First-principles data

PBEsol gives PtIr₂Cs₂Ge₃ (Cmcm) a magnetic moment of 0.0 μB per atom.
r²SCAN predicts that Ir₂HfMg(210) (Fm-3m) has a surface energy γ of 2.6 J m⁻².
r²SCAN gives ordered Mg₀.₅Cd₀.₅Te (I-42d) a volumetric mass density of 4.72 g/cm^3, an energy relative to competing phases of 2 meV/atom and an atomisation energy per atom of 2.64 eV atom⁻¹.
r2SCAN+rVV10 gives the (11-20) surface of GaAl4N5 (R3m) a surface energy γ of 2.6 J m⁻².
r²SCAN gives K2SnSe3 (Pnma) a V/N of 33 Å3/atom.
r²SCAN gives Co₂MnW (Fm-3m) a volumetric mass density of 11.69 g/cm^3, an atomisation energy per atom of 5.23 eV atom⁻¹ and a N(E_F) of 0.266 per eV per atom.
r2SCAN+D4 gives TaTe₂ (Pnma) a G of 23 GPa and a Young's modulus E of 57 GPa.
r²SCAN gives Cs₂O (Pnnm) a computed energy band gap of 1.4 eV. When Cs2O (R-3m) is measured, the band gap is 2.0 eV.
HSE06, of the electrons alone, at long wavelengths gives ZrHf₂O₆ (P2₁/c) a n of 2.085 and a linear birefringence of 0.076.
r2SCAN+rVV10 predicts that Hg3As4O12I2 (C2/c) has a V/N of 16 Å3/atom.
r²SCAN predicts that PtGaAl (R-3m) has a volumetric mass density of 9.37 g/cm^3, an energy relative to competing phases of 5 meV/atom, an atomisation energy per atom of 4.84 eV atom⁻¹ and a N(E_F) of 0.36 per eV per atom.
r²SCAN gives Pt₆LaSrP₂ (P4/nmm) a formation energy from the elements of -1.0 eV atom⁻¹.